Computed values

Task: estimate the r2SCAN result for HfRhPtCu (Pmmm).
Answer: average QTAIM charge of Hf 1.83 e, average QTAIM charge of Rh -0.72 e, average QTAIM charge of Pt -1.13 e and average QTAIM charge of Cu 0.02 e

Task: estimate the HSE06 result for RbMgVBr6 (C2).
Answer: theoretical VBM–CBM gap 2.65 eV

Q: What does r2SCAN give for Na3PdIn3O8 (R-3m)?
A: The average QTAIM charge of Na is 0.87 e, the average QTAIM charge of Pd is 1.42 e, the average QTAIM charge of In is 1.89 e and the average QTAIM charge of O is -1.21 e.

Q: What does r2SCAN+rVV10 give for Ba2In2SnBi4 (C2/m)?
A: The average QTAIM charge of Ba is 1.26 e, the average QTAIM charge of In is 0.12 e, the average QTAIM charge of Sn is 0.09 e and the average QTAIM charge of Bi is -0.71 e.

Task: estimate the r2SCAN+rVV10 result for NaSbTe2 (R-3m).
Answer: antimony 5s occupation number per atom 2.0, normalized first moment of the occupied Sb 5s projected density of states about the VBM -8.46 eV, antimony 5p occupation number per atom 2.6, tellurium 5s occupation number per atom 1.8, normalized first moment of the occupied Te 5s projected density of states about the VBM -10.71 eV and tellurium 5p occupation number per atom 4.6

Task: estimate the r2SCAN result for Ti3NbGa2N2 (P3m1).
Answer: mean Bader basin volume V_Bader of Ti 9.7 Å³, mean Bader basin volume V_Bader of Nb 14.0 Å³, mean Bader basin volume V_Bader of Ga 20.1 Å³ and mean Bader basin volume V_Bader of N 11.0 Å³

Task: estimate the r2SCAN result for K2UO3S (Immm).
Answer: CBM effective mass 32.00 m₀

Q: What does r2SCAN give for YZn10Ga2 (Fmmm) (remark: metallic, and in good metals electrons carry most of the heat)?
A: The ratio of bulk to shear moduli (K/G) is 2.10, the longitudinal sound velocity is 4.43 km s⁻¹, the vt is 2.39 km s⁻¹, the Debye sound velocity vD is 2.67 km s⁻¹, the Debye temperature is 318 K and the minimum lattice thermal conductivity κ_min is 0.82 W/(m K).

Task: estimate the r2SCAN result for Tl3Al7S12 (P21).
Answer: average QTAIM charge of Tl 0.66 e, average QTAIM charge of Al 2.35 e and average QTAIM charge of S -1.53 e

Q: What does r2SCAN give for CaY2Au4Zn (R-3m)?
A: The density of states at the Fermi level is 0.48 per eV per atom.

Task: estimate the r2SCAN result for RhPdZnAl (P4mm).
Answer: resistivity × MFP, worst axis 19.9 ×10⁻¹⁶ Ω m²

Q: What does r2SCAN give for SrCaYBiO6 (P-4n2)?
A: The shortest Bi–O distance is 2.08 Å, the shortest Y–O distance is 2.18 Å, the shortest Ca–O distance is 2.49 Å and the shortest Sr–O distance is 2.66 Å.